Calculated properties

Q: What does DFT (PBEsol) give for Fe4Co3Ni (space group Cmmm, #65) (uniaxial strain ∥ [010]: +1.5%, transverse dimensions constant)?
A: The electronic density of states near the Fermi level (within about 0.2 eV) is 1.009 states/eV per atom, the near-EF spin polarization is -69.73 % and the largest on-site spin moment is 2.833 μB.

Q: What does DFT (r2SCAN) give for TaNbCo3Cu3 (space group P-6m2, #187) (-1.2% equibiaxial strain in (11-20))?
A: The electronic density of states near the Fermi level (within about 0.2 eV) is 0.774 states/eV per atom, the E(ε) − E(0) is 3.958 meV atom⁻¹ and the mean in-plane stress σ∥ (positive = tensile) is -4.210 GPa.

Task: estimate the DFT (PBE) result for Pt2Al3 (space group P-3m1, #164) (under 15 GPa).
Answer: electronic density of states near the Fermi level (within about 0.2 eV) 0.163 states/eV per atom

Task: estimate the DFT (r2SCAN) result for a two-dimensional (2D) nanosheet of Mo2ReS3Se3 (biaxial in-plane strain ε = -0.75%) (remark: doubtful: the average over energy may be far from the value at the Fermi level itself, and can even change the other way).
Answer: electronic density of states near the Fermi level (within about 0.2 eV) 0.558 states/eV per atom